{"formula": "Zr2CuSi4", "sg": "Cmcm, #63", "case": "(001) surface, 9.2 Å film", "xc": "r²SCAN", "density of states within about 0.2 eV of the Fermi level [states/eV per atom]": 0.432}
{"formula": "Sc4PtIn3", "sg": "P4/mmm, #123", "xc": "r²SCAN", "density of states within about 0.2 eV of the Fermi level [states/eV per atom]": 0.710}
{"formula": "La2Y3", "sg": "R-3m, #166", "case": "(10-11) surface, 9.3 Å film", "xc": "vdW-DF-cx", "density of states within about 0.2 eV of the Fermi level [states/eV per atom]": 1.912}
{"formula": "CaY2Te3", "sg": "Immm, #71", "case": "(010) surface, 6.1 Å film", "xc": "mBEEF", "density of states within about 0.2 eV of the Fermi level [states/eV per atom]": 0.745}
{"formula": "Ca5Zn4Ga", "sg": "P4/mmm, #123", "case": "(101) surface, 7.1 Å film", "xc": "PBEsol", "density of states within about 0.2 eV of the Fermi level [states/eV per atom]": 0.814}
{"formula": "L12 NbRu3", "sg": "Pm-3m, #221", "case": "(311) surface, 7.0 Å film", "xc": "LDA", "density of states within about 0.2 eV of the Fermi level [states/eV per atom]": 1.128}
{"formula": "Ba5Ca", "sg": "P-62m, #189", "xc": "r2SCAN+SOC", "density of states within about 0.2 eV of the Fermi level [states/eV per atom]": 1.476}
{"formula": "NbPtS2Se2", "sg": "Pm, #6", "case": "isolated sheet, 1 layer", "xc": "HSEsol", "density of states within about 0.2 eV of the Fermi level [states/eV per atom]": 0.419}
{"formula": "BaNiO2", "case": "thin (100)-oriented layer, about 14 Å thick, with S for the outermost O", "xc": "PBEsol", "density of states within about 0.2 eV of the Fermi level [states/eV per atom]": 0.288, "spin polarisation near the Fermi level [%]": 12.12, "largest spin moment on one atom [μB]": 0.152}
{"formula": "Mg3Zr4", "case": "thin (101)-oriented layer, about 9 Å thick ({771} on the underlying cubic axes), with Cd for the outermost Mg", "xc": "HSE06", "density of states within about 0.2 eV of the Fermi level [states/eV per atom]": 0.753}
{"formula": "Sc2FeAg", "sg": "P4/mmm, #123", "xc": "HISS+SOC", "density of states within about 0.2 eV of the Fermi level [states/eV per atom]": 0.368, "mean Fermi velocity [10⁵ m/s]": 6.089}
{"formula": "Mo3RuCo2Si3", "sg": "P3m1, #156", "xc": "r²SCAN", "density of states within about 0.2 eV of the Fermi level [states/eV per atom]": 0.593}
{"formula": "MgAu2Ga", "sg": "P63/mmc, #194", "case": "(10-10) surface, 7.6 Å film", "xc": "MGGAC", "remark": "doubtful", "density of states within about 0.2 eV of the Fermi level [states/eV per atom]": 0.332}
{"formula": "FeCo3Pd2", "sg": "P-3m1, #164", "case": "(11-20) surface, 7.8 Å film", "xc": "HSE06", "density of states within about 0.2 eV of the Fermi level [states/eV per atom]": 0.226, "spin polarisation near the Fermi level [%]": -17.68, "largest spin moment on one atom [μB]": 3.380}
{"formula": "Nb4CrN5", "sg": "I4/m, #87", "xc": "r²SCAN", "density of states within about 0.2 eV of the Fermi level [states/eV per atom]": 0.369, "spin polarisation near the Fermi level [%]": 20.85, "shear modulus (Hill average) [GPa]": 129.4, "Young's modulus (Hill average) [GPa]": 340.2, "elastic constant C11 [GPa]": 481.2, "elastic constant C12 [GPa]": 236.3}
{"formula": "In2AlSb3", "sg": "Cm", "case": "(010) surface, 5.8 Å film", "xc": "HSE12s+SOC", "density of states within about 0.2 eV of the Fermi level [states/eV per atom]": 0.292}
{"formula": "W2Mo9", "sg": "C2/m", "case": "(001) surface, 10.9 Å film", "xc": "SOGGA", "density of states within about 0.2 eV of the Fermi level [states/eV per atom]": 0.707}
{"formula": "Y6In2C", "sg": "Fm-3m, #225", "case": "(111) surface, 16.8 Å film", "xc": "optB88-vdW", "density of states within about 0.2 eV of the Fermi level [states/eV per atom]": 0.746}
{"formula": "LiSnS2", "sg": "R-3m", "xc": "LDA", "density of states within about 0.2 eV of the Fermi level [states/eV per atom]": 0.354, "mean Fermi velocity [10⁵ m/s]": 5.086}
{"formula": "Ta2V2C3", "sg": "C2/m, #12", "case": "(001) surface, 10.0 Å film", "xc": "HSE06", "density of states within about 0.2 eV of the Fermi level [states/eV per atom]": 0.356}
{"formula": "Ti2CuAl4", "sg": "R3m, #160", "case": "(11-20) surface, 4.2 Å film", "xc": "r²SCAN", "remark": "doubtful: the cells may differ in a second way, such as a distortion that only some of them made, so their differences needn't come from the stated change", "density of states within about 0.2 eV of the Fermi level [states/eV per atom]": 0.915}
{"formula": "ScNiAl4", "sg": "P21/m, #11", "case": "(110) surface, 3.8 Å film", "xc": "r2SCAN+rVV10", "remark": "doubtful", "density of states within about 0.2 eV of the Fermi level [states/eV per atom]": 0.627}
{"formula": "ScNbCo2", "sg": "P4/mmm, #123", "xc": "PBEsol+SOC", "density of states within about 0.2 eV of the Fermi level [states/eV per atom]": 1.099, "largest spin moment on one atom [μB]": 0.780, "largest orbital moment on one atom, in size [μB]": 0.038}
{"formula": "SrMg2Ag4", "sg": "I4/mmm, #139", "case": "(100) surface, 10.7 Å film", "xc": "HSE06", "remark": "doubtful", "density of states within about 0.2 eV of the Fermi level [states/eV per atom]": 0.389}
{"formula": "Ti4CrAlN2", "sg": "P-6m2", "xc": "HSE06", "density of states within about 0.2 eV of the Fermi level [states/eV per atom]": 0.347, "spin polarisation near the Fermi level [%]": 24.48, "largest spin moment on one atom [μB]": 3.559}
{"formula": "Mg3IrAu2", "sg": "P4/mmm, #123", "xc": "r²SCAN", "density of states within about 0.2 eV of the Fermi level [states/eV per atom]": 0.260}
{"formula": "La3ZnN", "sg": "R-3c, #167", "case": "(11-20) surface, 7.0 Å film", "xc": "HSE06", "density of states within about 0.2 eV of the Fermi level [states/eV per atom]": 0.478}
{"formula": "Zr2PdGe2", "sg": "P4/mbm, #127", "case": "(100) surface, 13.2 Å film", "xc": "HSE06", "density of states within about 0.2 eV of the Fermi level [states/eV per atom]": 0.442}
{"formula": "ScTiSi", "case": "thin (001)-oriented layer, about 7 Å thick (on the ordered crystal's own axes)", "xc": "PBEsol", "density of states within about 0.2 eV of the Fermi level [states/eV per atom]": 0.807}
{"formula": "Ti3Mo3Ge2Si", "sg": "P-62m, #189", "case": "(10-10) surface, 12.0 Å film", "xc": "PBEsol", "density of states within about 0.2 eV of the Fermi level [states/eV per atom]": 0.816}
{"formula": "LaYGa2", "sg": "P4/mmm, #123", "case": "(110) surface, 20.5 Å film", "xc": "HSE06", "density of states within about 0.2 eV of the Fermi level [states/eV per atom]": 0.401}
{"formula": "Pd3AgTe", "sg": "P21/m, #11", "xc": "PBEsol", "density of states within about 0.2 eV of the Fermi level [states/eV per atom]": 0.392, "shear modulus (Hill average) [GPa]": 26.68, "Young's modulus (Hill average) [GPa]": 75.15, "Poisson's ratio (Hill average)": 0.408, "longitudinal speed of sound in a polycrystal [km/s]": 3.925, "transverse speed of sound in a polycrystal [km/s]": 1.547}